Computed values

r2SCAN with the gap of HSE06, with independent particles gives Ba4Pb4Ti3Nb4O24 in Cm a highest principal refractive index n_max (450 nm) of 2.46.
r2SCAN with the gap of HSE06, with independent particles gives rhombohedral Bi4 Mg2 O15 Pb1 Ti3 in R3c a highest principal refractive index n_max (450 nm) of 2.58.